Computed values

When rhombohedral Ag₄CuCl₅ (#160) is calculated with HSE06, the ΔHf is -0.60 eV per atom.
We ran PET-MAD-S 1.6 (machine-learned potential) on Hg2ZnSb2 (P3m1) and found that its ΔHf is 0.14 eV per atom.
When Zn4Hg3Se3Te4 (R3m) is calculated with PBEsol, the ΔHf is -0.31 eV per atom.
When Hg3Mg2Te5 (R-3m) is calculated with SG4 (remark: doubtful: it includes the strain energy of another functional's geometry), the ΔHf is -0.29 eV per atom.